Calculated properties

| Crystal | Space group | Case | Functional | Remark | Result |
|---|---|---|---|---|---|
| amorphous phase of In-Ga-Zn-O with 1:1:2 cation stoichiometry | - | O atom (bonded to 1 In, 1 Ga and 1 Zn; 3.65 Å from the defect) at an O vacancy with one H 3.4 Å away (charge -1; as H on metal; the missing O was bonded to 1 Ga and 3 Zn; the metals nearest to the vacant site are Zn at 1.5 Å, Ga at 1.6 Å, Zn at 2.8 Å, Zn at 3.3 Å and Zn at 3.4 Å) | r2SCAN | such values missed their lab check; a learned potential made the glass; metals trap two of the electrons, and in HSE06 such forms are almost never as stable as charge +1 | C_Q (e²qQ/h) of ¹⁷O 3.11 MHz; asymmetry parameter of the nuclear quadrupole interaction 0.80 |
| amorphous SiO2 of low density | - | reaction Si-O + NH3 → Si-NH2 + H-O of one molecule with one Si-O bond, at one 1.61 Å bond picked as typical, with the attacked Si bonded to 4 O, and the leaving O to 2 Si at an angle of 146° to the bond | rev-vdW-DF2 on r2SCAN+rVV10 geometries | barely checked against measurements; the glass is a bond-switching model; probably about 0.2 eV too low, to judge by coupled cluster on molecules | relative TS energy ΔETS (w.r.t. the gas-phase reactant and guest-free glass) 1.58 eV |
| amorphous InGaZnO4 of low density (5.24 g/cm³) | - | O atom (bonded to 1 In and 3 Zn; 2.86 Å from the defect) at an O vacancy holding two H (charge 0; as two H on metals; the missing O was bonded to 1 In, 1 Ga and 1 Zn; nearest metals Ga at 1.7 Å, Zn at 2.0 Å, In at 2.6 Å, Zn at 3.0 Å and In at 3.6 Å) | LAK on r2SCAN geometries | such values missed their lab check; a learned potential made the glass; includes a lasting rearrangement of the glass | C_Q (e²qQ/h) of ¹⁷O 2.67 MHz |
| gas-phase oxidative addition Ir(EtCp)(CO) + NH3 → IrH(EtCp)(NH2)(CO) | - | - | ωB97X-D3(BJ) | - | q(Ir) (Hirshfeld, product) 0.17 e |
| a-Ga-Zn-O (cation ratio Ga:Zn = 1:2) | - | Ga atom (neighbours O at 1.88, 1.91, 1.91, 1.98 and 2.01 Å; nearest metal Zn at 2.83 Å; 4.62 Å from the defect) at an O vacancy (charge +1; the missing O was bonded to 3 Ga and 1 Zn; nearest metals Ga at 1.7 Å, Ga at 1.9 Å, Ga at 2.3 Å, Zn at 2.4 Å and Ga at 3.1 Å) | HSE06 on r2SCAN geometries | a learned potential made the glass; this form is never the stable one in HSE06 | s-projected atomic spin population (PAW sphere) 0.002 electrons; np↑ − np↓ within the atomic PAW sphere 0.003 electrons; d contribution to the atomic spin moment inside the PAW sphere 0.002 electrons |
| additional palladium atom in the amorphous Ta₄N matrix | - | initially placed in the largest voids and relaxed, averaged over sites | r2SCAN | this method missed its lab check; a learned potential made the glass; single hops understate the barrier to diffusion | minimum single-hop barrier 2.06 eV; transition-state solution energy for the easiest hop, relative to bulk palladium 1.44 eV |
| As-vacancy defect close to the HfO₂-on-GaAs(001) interface (GaAs termination: Ga) | - | GaAs side of interface 1 (upper cation-terminated (001) face, against HfO₂), 7.6 Å deep, coordinated by 4 Ga | HSE06 | one site in one model; this method missed its lab check | U_eff (q = +2) -0.44 eV; U_eff (q = +1) 1.12 eV; U_eff (q = 0) -0.14 eV |
| diffusion of the pair of substitutional Al and a vacancy on Ta sites along the (11-22) twin boundary in WC-type TaN | - | - | PBEsol | not checked against measurements | migration energy along [1-100] 2.65 eV; migration energy along [11-2-3] 2.26 eV |
| gas-phase dissociative ionization e⁻ + SbMe2(OSiMe3) → SbMe2 + OSiMe3⁺ (rearranged) + 2 e⁻ | - | - | ωB97M-V//ωB97X-D3(BJ) | not checked against measurements | thermodynamic threshold energy at 0 K 9.64 eV |
| HfSi2 | Cmcm | free-standing 0.41 nm diameter [001] nanowire, 3 atoms per repeat, as HfSi2 | PBEsol on rescaled r2SCAN geometries | this method missed its lab check on elements' work functions; counted from a Fermi level inside its gap | Φ 4.14 eV |
| clean (001) face of HfO₂ in the monoclinic phase | - | surface Hf atom (bonded to 5 O, and to Cl of the adsorbate; 0.9 Å below the adsorbate-free surface's top heavy atom; one of 2 alike) beside intact adsorbed SiCl4, adsorption density 0.95 nm⁻² | PBEsol ΔSCF on r2SCAN+rVV10 geometries | its lab check passed, but had no case like this; the surface is metastable, as it has a lower form; at best metastable, as a reacted form is lower; less sure for a transition metal in a compound | XPS chemical shift of Hf 4f7/2 from the substrate component 0.12 eV |
| HCl adsorbed on the silicon-terminated (112) face of tetragonal WSi₂ already covered with 12.1 fluorine atoms per square nanometer | - | slab area 1.24 × 10⁻¹⁴ cm² per cell | r2SCAN+rVV10//rev-vdW-DF2 | the same calculation in rev-vdW-DF2 missed its lab check on clean surfaces; the surface itself rearranges; the layer has a lower arrangement that the search missed; the search may have missed a lower arrangement of the layer; may include a further rebuilding of the surface | adsorption energy E_ads (negative = bound) -0.30 eV; shift in adsorption energy vs. the clean surface (positive if weaker) -0.01 eV |